Compound & Space group & Method & Average distance from I to its 6 nearest neighbors [angstrom] & Average distance from Br to its 6 nearest neighbors [angstrom] \\
\hline
Ca4TeSIBr & P2/m, monoclinic & r²SCAN & 3.150 & 3.341 \\